* β-Si$_3$N$_4$(0001) surface with 6.0 NH$_2$ and 6.0 NH groups per nm², C atom (in a molecule with no bond to the surface; bonded to N and 3 C; one of 2 alike) of intact adsorbed SiH2(NHtBu)2, adsorption density 0.67 nm⁻²: PBEsol ΔSCF on r2SCAN+rVV10 geometries (remark: its lab check passed, but had no case like this) binding energy E$_b$ of the carbon 1s level with respect to the vacuum level of the surface without adsorbates (calibrated to one measured line) 290.39 eV
* SiH2I adsorbed on Si-terminated IrSi(011) (axes b < a < c) precovered with 2.5 CH2CHCH2 per nm², lateral cell area: 1.57 nm²: rev-vdW-DF2 (remark: this method missed its lab check on clean surfaces) ΔE$_f$ (vs. SiH$_4$(g), HI(g), H$_2$(g)) -2.52 eV
* pristine (111) facet of Ag, ordered monolayer of the alcohol C8H18O (R-OH → RO* + ½ H2, R = octyl): rev-vdW-DF2 (remark: this kind of calculation missed its lab check) grafting density giving the lowest per-molecule energy (of 3.97, 4.63 and 5.56) 4.63 molecules/nm²
* hydrogenated amorphous silicon carbide (SiC:H) with 42% H (modelled as Si40C44H60), reaction Si-H + CH3OH → Si-OCH3 + H2 of one molecule with one Si-H bond, at one 1.48 Å bond picked as typical, with the attacked Si bonded to 1 H and 3 C, and the leaving H to 1 Si: r2SCAN+rVV10 (remark: barely checked against measurements; the glass is a bond-switching model; probably about 0.2 eV too low, to judge by coupled cluster on molecules) E(TS) − E(free molecule) − E(empty glass) 2.45 eV, ΔE‡ relative to the molecule's lowest minimum beside the bond 2.50 eV
* Mo(110), with half a layer of O in threefold hollows (2×1), Si atom (in C8H21N2Si; bonded to H and 2 N, and to O of the surface) of reacted SiH2(NEt2)2 (split into C8H21N2Si (on O) and H (on Mo)), coverage 0.55 per nm²: r2SCAN+rVV10 (remark: other products may be lower) d(Si–H) 1.47 Å, d(Si–N) 1.70 Å, silicon–oxygen bond distance to the surface 1.71 Å, z coordinate relative to the highest non-hydrogen atom of the slab without adsorbate 1.9 Å
* amorphous SiO2 with 4.1 OH per nm², band of the Si-O stretch of O bonded to Hf and Si (one mode per cell) at the reacting site before the step O-H* + (O)2Hf(NEtMe)2* → (O)3Hf(NEtMe)* + HNEtMe (earlier: Hf(NEtMe)4 binds at O-H and loses NEtMe as HNEtMe, then the grafted group loses NEtMe as HNEtMe to another O-H), 1.5 nm² cell: r2SCAN+rVV10 (remark: such values missed their lab check in r2SCAN+rVV10; one small patch, and a learned potential made the glass) ν̃_harm 963 cm-1, harmonic frequency with H replaced by D 969 cm-1
* monoclinic hafnium(IV) oxide in P2$_1$/c, strontium–vacancy complex (Sr$_{\mathrm{Hf}}$–Vac$_{\mathrm{O}}$), O site in a shell of 3 Hf, mean radius 2.08 Å, charge states +2 and +1 with net moments of 0 μB and 1 μB respectively, the +1 state being metastable: DD-r2SCAN (remark: one charge is never the lowest (negative U); the host also self-traps holes; such values missed their lab check) emission bandwidth at 0 K for hole capture by a center of charge +1 0.53 eV
* reaction SiH3CH3* → CH3* + SiH3* on Si-terminated NiSi2(111) precovered with 5.2 CH3 per nm², lateral cell area: 1.15 nm²: harmonic transition-state theory on optB88-vdW//rev-vdW-DF2 (remark: the same calculation in rev-vdW-DF2 missed its lab check on clean surfaces' barriers) log10 of the forward rate constant in s⁻¹ at 200 °C -8.8, log10 of the forward rate constant in s⁻¹ at 300 °C -5.3, log10 of the forward rate constant in s⁻¹ at 400 °C -2.9, base-10 logarithm of the per-site reverse rate constant in s⁻¹ at 300 °C and unit coverages -6.9, decadic logarithm of the reactive sticking coefficient at 300 °C in the absence of blocking by the layer -17.2
* gaseous FeCpCl, name: chloro(cyclopentadienyl)iron: G0W0@ωB97X-D3(BJ)//ωB97X-D3(BJ) (remark: not checked against measurements) binding energy of occupied level 7, counted from the highest, with levels of like energy grouped 12.0 eV, binding energy of occupied level 8, counted from the highest, with levels of like energy grouped 12.3 eV, binding energy of occupied level 9, counted from the highest, with levels of like energy grouped 13.1 eV, binding energy of occupied level 10, counted from the highest, with levels of like energy grouped 13.2 eV, binding energy of occupied level 11, counted from the highest, with levels of like energy grouped 13.7 eV, binding energy of occupied level 12, counted from the highest, with levels of like energy grouped 13.7 eV
* SiH3N(CH3)2 adsorbed on Si-terminated TaSi2(10-12) precovered with 6.5 I per nm², 1.53 nm² cell: r2SCAN+rVV10//rev-vdW-DF2 (remark: the same calculation in rev-vdW-DF2 missed its lab check on clean surfaces; the surface itself rearranges; an adsorbed state may be short-lived; it may split as it lands; the search may have missed a lower arrangement of the layer) E$_{ads}$ (negative if bound) -0.47 eV
* amorphous InGaZnO4 with 6.9 OH per nm², gain peak (mostly the O-H stretch of OH bonded to Ga) in the infrared difference spectrum (after less before, reacting groups only, field normal to the surface, 20 cm-1 line width) of the step O-AlCl2* + H2O → O-AlCl(OH)* + HCl (earlier: AlCl3 monomer binds at O-H and loses Cl as HCl), 1.2 nm² cell: r2SCAN+rVV10 (remark: such values missed their lab check in r2SCAN+rVV10; one small patch, and a learned potential made the glass; noisy force constants; the product may have lower forms) ν̃_harm 3796 cm-1
* gallium monoarsenide (GaAs), arsenic–vacancy complex (As$_{\mathrm{Ga}}$–Vac$_{\mathrm{Ga}}$), charge 0, spin 1/2, about C1 symmetry, nucleus: As with 4 As at 2.48 Å, part of the defect, 4.67 Å from the atom with the most spin: r2SCAN on HSE06 geometries (remark: probably depends on the cell's size) arsenic-75 quadrupolar coupling constant C$_Q$ -47.1 MHz, net spin within the atom's Voronoi cell 0.000 electrons